Relaxed structures from a DFT study of As on Si's site at the Si core of the Frank partial of vacancy type in SiC (P63mc)

They can include metastable forms and reference structures, such as a clean host or a free molecule. Learned potentials proposed many of the starting structures, and made any amorphous part.

The defect in the perfect supercell (AsC384Si383, charge -1), relaxed in r2SCAN:
768
Lattice="15.992 -20.1532 0 15.992 20.1532 0 0 0 12.3107" pbc="T T T"
C 15.992 -18.221 0.001
Si 17.796 -17.616 0.001
C 17.767 -15.735 0.005
Si 15.989 -15.11 0.005
C 10.66 -13.227 0
C 15.992 -13.226 0.001
C 21.323 -13.227 0.001
Si 14.214 -12.594 0
Si 19.547 -12.595 0.001
C 10.662 -8.19 0
C 15.992 -8.189 -0.001
C 21.323 -8.19 -0.001
Si 7.108 -7.56 0
Si 12.438 -7.558 0
Si 17.769 -7.558 0
Si 23.099 -7.559 0
C 7.106 -5.665 0.004
C 12.437 -5.664 0.003
C 17.767 -5.664 0.002
C 23.098 -5.664 0.002
Si 5.331 -5.043 0.003
Si 10.661 -5.04 0.003
Si 15.991 -5.04 0.002
Si 21.32 -5.04 0.002
Si 26.649 -5.043 0.002
C 5.332 -3.152 0.002
C 10.662 -3.152 0.001
C 15.992 -3.152 0
C 21.322 -3.152 -0.001
C 26.652 -3.153 -0.001
Si 3.558 -2.527 0
Si 8.886 -2.521 0.001
Si 14.216 -2.52 0
Si 19.545 -2.521 -0.001
C 5.333 1.887 0
C 10.662 1.886 0
C 15.992 1.886 -0.001
Si 7.112 2.519 0.001
Si 12.439 2.517 0
Si 17.768 2.517 -0.001
Si 28.423 2.523 -0.001
C 7.106 4.413 0.004
C 12.437 4.412 0.003
C 17.767 4.412 0.002
C 23.097 4.412 0.002
C 28.427 4.414 0.005
Si 5.331 5.039 0.004
Si 10.661 5.036 0.003
Si 15.991 5.036 0.002
Si 21.32 5.036 0.002
Si 26.648 5.039 0.003
C 10.661 6.925 0.001
C 15.992 6.924 0
C 21.322 6.925 0
Si 8.885 7.556 0.001
Si 14.215 7.555 0
Si 19.545 7.555 0
Si 24.875 7.557 0
C 10.661 11.962 -0.001
C 15.992 11.962 -0.001
C 21.323 11.962 0
Si 12.437 12.591 0
Si 17.769 12.59 0.001
C 12.435 14.487 0.004
C 17.767 14.488 0.004
Si 15.99 15.103 0.004
C 15.992 17.006 0
C 15.099 -15.735 1.546
Si 13.32 -15.11 1.544
Si 18.658 -15.111 1.546
C 13.326 -13.226 1.539
C 18.657 -13.226 1.54
Si 11.548 -12.595 1.538
Si 16.881 -12.594 1.54
C 11.551 -10.702 1.536
C 16.882 -10.701 1.536
C 22.213 -10.702 1.536
Si 7.997 -10.079 1.536
Si 13.328 -10.077 1.536
Si 18.659 -10.077 1.536
C 7.996 -8.19 1.538
C 13.327 -8.189 1.538
C 18.657 -8.189 1.538
C 23.988 -8.19 1.538
Si 9.773 -7.559 1.539
Si 15.103 -7.558 1.539
Si 20.434 -7.558 1.538
Si 25.764 -7.56 1.539
C 9.772 -5.664 1.542
C 15.102 -5.664 1.541
C 20.432 -5.664 1.541
C 25.763 -5.665 1.542
Si 7.996 -5.041 1.542
Si 13.326 -5.04 1.541
Si 18.656 -5.04 1.541
Si 23.985 -5.041 1.541
C 2.668 -3.155 1.541
C 7.997 -3.152 1.54
C 13.327 -3.152 1.54
C 18.657 -3.152 1.539
C 23.987 -3.152 1.538
C 29.316 -3.155 1.54
Si 6.222 -2.522 1.54
Si 11.551 -2.521 1.539
Si 16.88 -2.521 1.539
Si 22.21 -2.521 1.538
Si 27.538 -2.524 1.537
C 6.223 -0.627 1.535
C 11.552 -0.626 1.536
C 16.882 -0.626 1.536
C 22.213 -0.626 1.534
C 27.542 -0.627 1.532
Si 2.699 0.006 1.539
Si 8.001 -0.002 1.537
Si 13.329 -0.002 1.537
Si 18.658 -0.002 1.536
Si 23.988 -0.001 1.534
C 2.668 1.888 1.539
C 7.998 1.887 1.539
C 13.327 1.886 1.539
C 18.657 1.886 1.537
C 23.987 1.887 1.536
C 29.317 1.888 1.537
Si 4.451 2.521 1.541
Si 9.775 2.518 1.54
Si 15.104 2.517 1.539
Si 20.433 2.518 1.538
Si 25.761 2.519 1.538
C 4.44 4.413 1.544
C 9.771 4.412 1.542
C 15.102 4.412 1.541
C 20.432 4.412 1.541
C 25.762 4.413 1.542
Si 7.996 5.037 1.542
Si 13.325 5.036 1.541
Si 18.655 5.036 1.541
Si 23.984 5.037 1.541
C 7.996 6.925 1.54
C 13.326 6.924 1.54
C 18.657 6.924 1.539
C 23.987 6.925 1.539
Si 6.22 7.557 1.54
Si 11.55 7.555 1.539
Si 16.88 7.555 1.539
Si 22.21 7.556 1.538
C 11.551 9.45 1.536
C 16.882 9.45 1.536
C 22.213 9.45 1.536
Si 7.998 10.075 1.536
Si 13.328 10.073 1.536
Si 18.659 10.073 1.536
C 13.326 11.962 1.538
C 18.658 11.962 1.539
Si 15.103 12.59 1.539
Si 20.435 12.592 1.539
C 15.101 14.487 1.543
C 20.433 14.487 1.543
Si 13.323 15.105 1.544
Si 18.658 15.105 1.543
Si 16.887 17.602 1.546
Si 15.09 -17.617 1.562
C 0.91 -0.639 1.562
Si 29.302 0.007 1.556
Si 15.984 -20.146 3.099
C 15.993 -18.265 3.078
Si 17.772 -17.63 3.082
C 17.766 -15.739 3.083
Si 15.991 -15.11 3.086
C 10.66 -13.227 3.078
C 15.992 -13.226 3.079
C 21.323 -13.228 3.079
Si 14.214 -12.595 3.078
Si 19.547 -12.595 3.079
C 8.886 -10.702 3.075
C 14.217 -10.702 3.074
C 19.548 -10.702 3.075
Si 10.662 -10.077 3.075
Si 15.993 -10.077 3.075
Si 21.325 -10.078 3.075
C 10.661 -8.189 3.077
C 15.992 -8.189 3.077
C 21.323 -8.19 3.077
Si 7.108 -7.56 3.078
Si 12.438 -7.558 3.078
Si 17.769 -7.558 3.078
Si 23.099 -7.559 3.077
C 7.106 -5.665 3.081
C 12.437 -5.664 3.081
C 17.767 -5.664 3.08
C 23.098 -5.664 3.08
Si 5.331 -5.042 3.082
Si 10.661 -5.04 3.081
Si 15.991 -5.04 3.08
Si 21.321 -5.04 3.079
Si 26.65 -5.042 3.08
C 5.332 -3.153 3.079
C 10.662 -3.152 3.079
C 15.992 -3.152 3.078
C 21.322 -3.152 3.077
C 26.652 -3.152 3.077
Si 3.558 -2.525 3.081
Si 8.886 -2.521 3.079
Si 14.216 -2.521 3.078
Si 19.545 -2.521 3.077
Si 24.874 -2.522 3.076
C 3.559 -0.628 3.075
C 8.887 -0.626 3.075
C 14.217 -0.626 3.075
C 19.547 -0.626 3.074
C 24.878 -0.627 3.072
C 30.21 -0.628 3.072
Si 5.34 -0.001 3.076
Si 10.665 -0.002 3.076
Si 15.994 -0.002 3.075
Si 21.323 -0.002 3.074
Si 26.65 -0.001 3.075
C 5.333 1.887 3.079
C 10.662 1.886 3.078
C 15.992 1.886 3.077
C 21.322 1.887 3.076
C 26.652 1.887 3.075
Si 7.111 2.519 3.079
Si 12.439 2.517 3.078
Si 17.768 2.517 3.077
Si 23.097 2.518 3.076
Si 28.423 2.523 3.082
C 7.106 4.412 3.082
C 12.437 4.412 3.081
C 17.767 4.412 3.08
C 23.097 4.412 3.08
C 28.427 4.414 3.083
Si 5.331 5.038 3.083
Si 10.661 5.036 3.081
Si 15.99 5.036 3.08
Si 21.32 5.036 3.079
Si 26.648 5.038 3.081
C 10.661 6.925 3.079
C 15.992 6.924 3.078
C 21.322 6.925 3.078
Si 8.885 7.556 3.078
Si 14.215 7.555 3.078
Si 19.545 7.555 3.077
Si 24.875 7.557 3.077
C 14.217 9.45 3.075
C 19.547 9.45 3.075
C 8.886 9.45 3.075
Si 10.663 10.073 3.075
Si 15.993 10.072 3.075
Si 21.324 10.073 3.075
C 10.661 11.962 3.077
C 15.992 11.962 3.077
C 21.323 11.963 3.078
Si 12.437 12.591 3.078
Si 17.769 12.591 3.079
C 12.435 14.487 3.082
C 17.767 14.487 3.082
Si 15.989 15.105 3.083
C 15.991 16.998 3.08
Si 14.213 17.626 3.079
Si 15.1 -17.631 4.622
C 15.1 -15.739 4.622
Si 13.323 -15.113 4.621
Si 18.657 -15.114 4.622
C 13.326 -13.227 4.617
C 18.657 -13.227 4.618
Si 11.549 -12.595 4.616
Si 16.881 -12.594 4.617
C 11.551 -10.702 4.613
C 16.882 -10.701 4.614
C 22.213 -10.702 4.614
Si 7.997 -10.079 4.614
Si 13.328 -10.077 4.614
Si 18.659 -10.077 4.614
C 7.996 -8.19 4.616
C 13.327 -8.189 4.616
C 18.657 -8.189 4.616
C 23.988 -8.19 4.616
Si 9.773 -7.559 4.617
Si 15.103 -7.558 4.617
Si 20.434 -7.558 4.616
Si 25.764 -7.56 4.616
C 9.771 -5.664 4.62
C 15.102 -5.664 4.619
C 20.433 -5.664 4.619
C 25.762 -5.665 4.619
Si 7.995 -5.041 4.62
Si 13.325 -5.04 4.619
Si 18.656 -5.04 4.618
Si 23.986 -5.041 4.619
C 2.666 -3.153 4.618
C 7.997 -3.152 4.618
C 13.327 -3.152 4.617
C 18.657 -3.152 4.616
C 23.987 -3.152 4.616
C 29.318 -3.153 4.616
Si 6.222 -2.522 4.618
Si 11.551 -2.521 4.617
Si 16.88 -2.521 4.616
Si 22.21 -2.521 4.615
Si 27.54 -2.522 4.615
C 0.894 -0.628 4.611
C 6.222 -0.627 4.613
C 11.552 -0.626 4.614
C 16.882 -0.626 4.614
C 22.212 -0.626 4.612
C 27.544 -0.626 4.61
Si 2.672 0 4.615
Si 8 -0.002 4.614
Si 13.329 -0.002 4.614
Si 18.658 -0.002 4.613
Si 23.988 -0.002 4.612
Si 29.316 -0.001 4.615
C 2.667 1.887 4.617
C 7.997 1.886 4.617
C 13.327 1.886 4.616
C 18.657 1.886 4.615
C 23.987 1.887 4.614
C 29.318 1.887 4.615
Si 4.446 2.519 4.618
Si 9.775 2.518 4.617
Si 15.104 2.517 4.616
Si 20.433 2.518 4.615
Si 25.762 2.519 4.615
C 4.44 4.413 4.621
C 9.771 4.412 4.62
C 15.102 4.412 4.619
C 20.432 4.412 4.619
C 25.762 4.412 4.62
Si 7.996 5.037 4.62
Si 13.325 5.036 4.619
Si 18.655 5.036 4.618
Si 23.985 5.037 4.619
C 7.996 6.925 4.618
C 13.326 6.924 4.617
C 18.657 6.924 4.617
C 23.987 6.925 4.617
Si 6.22 7.557 4.617
Si 11.55 7.555 4.617
Si 16.88 7.555 4.616
Si 22.21 7.556 4.616
C 11.551 9.45 4.614
C 16.882 9.449 4.613
C 22.212 9.45 4.614
Si 7.998 10.075 4.614
Si 13.328 10.073 4.614
Si 18.659 10.073 4.614
C 13.326 11.962 4.616
C 18.658 11.962 4.616
Si 15.103 12.591 4.617
Si 20.435 12.592 4.617
C 15.1 14.486 4.621
C 20.433 14.488 4.62
Si 13.324 15.11 4.62
Si 18.657 15.109 4.621
Si 16.883 17.628 4.617
C 30.211 -0.627 6.148
Si 0.001 0 6.149
Si 26.652 -0.001 6.15
C 15.993 -18.266 6.154
Si 17.77 -17.633 6.156
C 17.766 -15.74 6.161
Si 15.99 -15.113 6.16
C 10.66 -13.228 6.155
C 15.992 -13.227 6.156
C 21.323 -13.228 6.157
Si 14.214 -12.595 6.155
Si 19.547 -12.596 6.156
C 8.886 -10.703 6.152
C 14.217 -10.702 6.152
C 19.548 -10.702 6.152
Si 10.662 -10.078 6.153
Si 15.993 -10.077 6.153
Si 21.324 -10.078 6.153
C 10.662 -8.19 6.155
C 15.992 -8.189 6.155
C 21.323 -8.19 6.154
Si 7.108 -7.56 6.156
Si 12.438 -7.558 6.155
Si 17.769 -7.558 6.155
Si 23.099 -7.559 6.155
C 7.106 -5.665 6.159
C 12.437 -5.664 6.158
C 17.767 -5.664 6.158
C 23.097 -5.665 6.158
Si 5.33 -5.042 6.159
Si 10.661 -5.04 6.158
Si 15.991 -5.04 6.157
Si 21.321 -5.04 6.157
Si 26.65 -5.042 6.157
C 5.331 -3.152 6.157
C 10.662 -3.152 6.157
C 15.992 -3.152 6.156
C 21.322 -3.152 6.155
C 26.652 -3.152 6.154
Si 3.557 -2.523 6.156
Si 8.886 -2.521 6.156
Si 14.216 -2.52 6.155
Si 19.545 -2.521 6.154
Si 24.875 -2.522 6.154
C 3.557 -0.627 6.15
C 8.887 -0.626 6.152
C 14.217 -0.626 6.153
C 19.547 -0.626 6.152
C 24.878 -0.627 6.15
Si 5.336 -0.001 6.152
Si 10.665 -0.002 6.153
Si 15.994 -0.002 6.153
Si 21.323 -0.002 6.152
C 5.332 1.887 6.156
C 10.662 1.886 6.155
C 15.992 1.886 6.154
C 21.322 1.887 6.153
C 26.652 1.887 6.153
Si 7.11 2.518 6.156
Si 12.439 2.517 6.156
Si 17.769 2.517 6.155
Si 23.097 2.518 6.154
Si 28.426 2.521 6.154
C 7.106 4.412 6.16
C 12.437 4.412 6.158
C 17.767 4.412 6.157
C 23.097 4.412 6.158
C 28.427 4.413 6.16
Si 5.33 5.038 6.159
Si 10.661 5.036 6.158
Si 15.991 5.036 6.157
Si 21.32 5.036 6.157
Si 26.649 5.038 6.158
C 10.661 6.925 6.156
C 15.992 6.924 6.156
C 21.322 6.925 6.155
Si 8.885 7.556 6.156
Si 14.215 7.555 6.155
Si 19.545 7.555 6.155
Si 24.875 7.556 6.155
C 14.217 9.449 6.152
C 19.547 9.45 6.152
C 8.886 9.45 6.153
Si 10.663 10.074 6.153
Si 15.993 10.072 6.153
Si 21.324 10.074 6.153
C 10.661 11.963 6.154
C 15.992 11.961 6.155
C 21.323 11.963 6.155
Si 12.437 12.592 6.155
Si 17.769 12.591 6.156
C 12.435 14.488 6.159
C 17.767 14.487 6.159
Si 15.99 15.109 6.159
C 15.992 17 6.155
Si 14.214 17.63 6.153
Si 15.1 -17.631 7.689
C 15.101 -15.74 7.699
Si 13.323 -15.113 7.697
Si 18.657 -15.114 7.697
C 13.326 -13.227 7.695
C 18.657 -13.227 7.695
Si 11.549 -12.595 7.693
Si 16.881 -12.594 7.694
C 11.551 -10.702 7.691
C 16.882 -10.701 7.691
C 22.213 -10.702 7.691
Si 7.997 -10.079 7.691
Si 13.328 -10.077 7.691
Si 18.659 -10.077 7.691
C 7.996 -8.19 7.694
C 13.327 -8.189 7.694
C 18.657 -8.189 7.693
C 23.988 -8.19 7.693
Si 9.773 -7.559 7.694
Si 15.103 -7.558 7.694
Si 20.434 -7.558 7.694
Si 25.764 -7.56 7.694
C 9.772 -5.664 7.697
C 15.102 -5.664 7.697
C 20.432 -5.664 7.696
C 25.762 -5.665 7.697
Si 7.996 -5.041 7.697
Si 13.326 -5.04 7.697
Si 18.656 -5.04 7.696
Si 23.986 -5.041 7.696
C 2.666 -3.153 7.695
C 7.997 -3.152 7.696
C 13.327 -3.152 7.695
C 18.657 -3.152 7.694
C 23.987 -3.152 7.693
C 29.318 -3.153 7.693
Si 6.222 -2.522 7.694
Si 11.551 -2.521 7.695
Si 16.88 -2.521 7.694
Si 22.21 -2.521 7.693
Si 27.54 -2.522 7.691
C 0.894 -0.629 7.685
C 6.223 -0.627 7.689
C 11.552 -0.626 7.692
C 16.882 -0.626 7.691
C 22.212 -0.626 7.69
C 27.544 -0.626 7.688
Si 2.672 0 7.687
Si 8 -0.002 7.691
Si 13.329 -0.002 7.692
Si 18.658 -0.002 7.691
Si 23.988 -0.002 7.689
Si 29.316 0 7.683
C 2.666 1.887 7.694
C 7.997 1.886 7.695
C 13.327 1.886 7.694
C 18.657 1.886 7.693
C 23.987 1.887 7.692
C 29.318 1.887 7.692
Si 4.445 2.519 7.695
Si 9.774 2.518 7.695
Si 15.104 2.517 7.694
Si 20.433 2.518 7.693
Si 25.762 2.519 7.692
C 4.44 4.412 7.699
C 9.771 4.412 7.698
C 15.102 4.412 7.697
C 20.432 4.412 7.696
C 25.762 4.413 7.697
Si 7.996 5.037 7.697
Si 13.325 5.036 7.697
Si 18.655 5.036 7.696
Si 23.985 5.037 7.696
C 7.996 6.925 7.695
C 13.326 6.924 7.695
C 18.657 6.924 7.694
C 23.987 6.925 7.694
Si 6.22 7.557 7.695
Si 11.55 7.555 7.694
Si 16.88 7.555 7.694
Si 22.21 7.556 7.694
C 11.551 9.45 7.691
C 16.882 9.449 7.691
C 22.213 9.45 7.691
Si 7.998 10.075 7.692
Si 13.328 10.073 7.691
Si 18.659 10.073 7.692
C 13.326 11.962 7.693
C 18.658 11.962 7.694
Si 15.103 12.591 7.694
Si 20.435 12.592 7.694
C 15.1 14.486 7.697
C 20.433 14.488 7.698
Si 13.324 15.11 7.697
Si 18.657 15.109 7.697
Si 16.884 17.627 7.691
C 15.992 -18.266 9.232
Si 17.772 -17.631 9.23
C 17.766 -15.74 9.239
Si 15.991 -15.111 9.234
C 10.66 -13.227 9.233
C 15.992 -13.226 9.234
C 21.323 -13.228 9.234
Si 14.214 -12.595 9.232
Si 19.547 -12.595 9.233
C 8.886 -10.702 9.23
C 14.217 -10.702 9.23
C 19.548 -10.702 9.23
Si 10.662 -10.078 9.23
Si 15.993 -10.077 9.23
Si 21.325 -10.078 9.23
C 10.662 -8.19 9.233
C 15.992 -8.189 9.232
C 21.323 -8.19 9.232
Si 7.108 -7.56 9.233
Si 12.438 -7.558 9.233
Si 17.769 -7.558 9.233
Si 23.099 -7.559 9.233
C 7.106 -5.665 9.236
C 12.437 -5.664 9.236
C 17.767 -5.664 9.235
C 23.098 -5.664 9.235
Si 5.331 -5.043 9.236
Si 10.661 -5.04 9.236
Si 15.991 -5.04 9.235
Si 21.321 -5.04 9.235
Si 26.65 -5.042 9.235
C 5.332 -3.153 9.234
C 10.662 -3.152 9.234
C 15.992 -3.152 9.233
C 21.322 -3.152 9.232
C 26.652 -3.152 9.231
Si 3.558 -2.525 9.23
Si 8.886 -2.521 9.234
Si 14.216 -2.521 9.233
Si 19.545 -2.521 9.232
Si 24.874 -2.522 9.231
C 3.559 -0.629 9.225
C 8.887 -0.626 9.23
C 14.217 -0.626 9.23
C 19.547 -0.626 9.229
C 24.878 -0.627 9.228
C 30.21 -0.628 9.225
Si 5.34 -0.001 9.228
Si 10.665 -0.002 9.231
Si 15.994 -0.002 9.231
Si 21.323 -0.002 9.229
Si 26.65 -0.001 9.224
Si 31.976 0.005 9.199
C 5.332 1.887 9.233
C 10.662 1.886 9.233
C 15.992 1.886 9.232
C 21.322 1.887 9.231
C 26.652 1.887 9.23
Si 7.111 2.519 9.234
Si 12.439 2.517 9.233
Si 17.768 2.517 9.232
Si 23.097 2.518 9.231
Si 28.424 2.522 9.227
C 7.106 4.412 9.237
C 12.437 4.412 9.236
C 17.767 4.412 9.235
C 23.097 4.412 9.235
C 28.427 4.414 9.237
Si 5.331 5.038 9.236
Si 10.661 5.036 9.236
Si 15.991 5.036 9.235
Si 21.32 5.036 9.235
Si 26.648 5.038 9.236
C 10.661 6.925 9.234
C 15.992 6.924 9.233
C 21.322 6.925 9.233
Si 8.885 7.556 9.233
Si 14.215 7.555 9.233
Si 19.545 7.555 9.232
Si 24.875 7.557 9.232
C 14.217 9.45 9.23
C 19.547 9.45 9.23
C 8.886 9.45 9.23
Si 10.663 10.073 9.23
Si 15.993 10.072 9.23
Si 21.324 10.073 9.23
C 10.661 11.962 9.232
C 15.992 11.962 9.232
C 21.323 11.962 9.232
Si 12.437 12.591 9.232
Si 17.769 12.591 9.233
C 12.435 14.487 9.236
C 17.767 14.487 9.237
Si 15.989 15.105 9.234
C 15.99 16.997 9.23
Si 14.213 17.626 9.229
Si 15.089 -17.617 10.749
C 0.912 -0.642 10.731
Si 29.301 0.006 10.742
C 15.1 -15.736 10.777
Si 13.32 -15.111 10.775
Si 18.659 -15.111 10.774
C 13.326 -13.226 10.772
C 18.657 -13.226 10.773
Si 11.548 -12.595 10.771
Si 16.881 -12.594 10.771
C 11.551 -10.702 10.769
C 16.882 -10.701 10.769
C 22.213 -10.702 10.769
Si 7.997 -10.079 10.769
Si 13.328 -10.077 10.769
Si 18.659 -10.077 10.769
C 7.996 -8.19 10.772
C 13.327 -8.189 10.771
C 18.657 -8.189 10.771
C 23.988 -8.19 10.771
Si 9.773 -7.559 10.772
Si 15.103 -7.558 10.772
Si 20.434 -7.558 10.772
Si 25.764 -7.56 10.771
C 9.771 -5.664 10.775
C 15.102 -5.664 10.774
C 20.433 -5.664 10.774
C 25.763 -5.665 10.774
Si 7.995 -5.041 10.775
Si 13.325 -5.04 10.774
Si 18.656 -5.04 10.774
Si 23.985 -5.041 10.774
C 2.669 -3.156 10.773
C 7.997 -3.152 10.774
C 13.327 -3.152 10.773
C 18.657 -3.152 10.772
C 23.987 -3.152 10.771
C 29.315 -3.155 10.769
Si 6.222 -2.522 10.772
Si 11.551 -2.521 10.772
Si 16.88 -2.521 10.771
Si 22.21 -2.521 10.77
Si 27.537 -2.525 10.77
C 6.223 -0.627 10.767
C 11.552 -0.626 10.769
C 16.882 -0.626 10.769
C 22.212 -0.626 10.768
C 27.541 -0.628 10.766
Si 2.699 0.005 10.762
Si 8.001 -0.002 10.769
Si 13.329 -0.002 10.77
Si 18.658 -0.002 10.769
Si 23.987 -0.001 10.767
C 2.667 1.887 10.772
C 7.997 1.886 10.772
C 13.327 1.886 10.772
C 18.657 1.886 10.77
C 23.987 1.887 10.769
C 29.317 1.888 10.769
Si 4.45 2.521 10.772
Si 9.775 2.518 10.773
Si 15.104 2.517 10.772
Si 20.433 2.518 10.771
Si 25.761 2.519 10.77
C 4.44 4.413 10.777
C 9.771 4.412 10.775
C 15.102 4.412 10.774
C 20.432 4.412 10.774
C 25.762 4.413 10.775
Si 7.996 5.037 10.775
Si 13.325 5.036 10.774
Si 18.655 5.036 10.774
Si 23.984 5.037 10.774
C 7.996 6.925 10.773
C 13.326 6.924 10.773
C 18.657 6.924 10.772
C 23.987 6.925 10.772
Si 6.22 7.557 10.772
Si 11.55 7.555 10.772
Si 16.88 7.555 10.771
Si 22.21 7.556 10.771
C 11.551 9.45 10.769
C 16.882 9.45 10.769
C 22.213 9.45 10.769
Si 7.998 10.075 10.769
Si 13.328 10.073 10.769
Si 18.659 10.073 10.769
C 13.326 11.963 10.771
C 18.658 11.962 10.771
Si 15.103 12.59 10.772
Si 20.435 12.591 10.772
C 15.101 14.488 10.776
C 20.434 14.487 10.775
Si 13.322 15.105 10.773
Si 18.659 15.105 10.775
Si 16.887 17.602 10.762
C 8.886 -10.703 12.307
C 14.217 -10.701 12.307
C 19.548 -10.702 12.308
Si 10.662 -10.077 12.308
Si 15.993 -10.076 12.308
Si 21.325 -10.078 12.308
Si 24.873 -2.522 12.309
C 3.559 -0.628 12.305
C 8.887 -0.626 12.308
C 14.217 -0.626 12.308
C 19.547 -0.626 12.307
C 24.878 -0.626 12.305
C 30.175 -0.639 12.303
As 0.003 0.005 12.303
Si 5.342 -0.001 12.307
Si 10.665 -0.002 12.309
Si 15.994 -0.002 12.308
Si 21.323 -0.002 12.307
Si 26.65 0 12.305
C 21.322 1.887 12.309
C 26.652 1.887 12.308
Si 23.097 2.518 12.309
C 14.217 9.45 12.308
C 19.547 9.45 12.308
C 8.886 9.45 12.308
Si 10.663 10.073 12.308
Si 15.993 10.072 12.308
Si 21.324 10.073 12.308
Si 14.205 17.601 12.309
